Computed values

harmonic transition-state theory on RPBE//rev-vdW-DF2 gives HCHO* → HCO* + H* on Ru(0001) already carrying 2.9 × 10¹⁴ CH₂CHCH₂/cm² (1.02 nm² of surface per periodic cell) (remark: any barrier to entering the layer is left out) a log10 of the reaction probability per collision from the gas (300 °C, if the layer doesn't block it) of -1.5.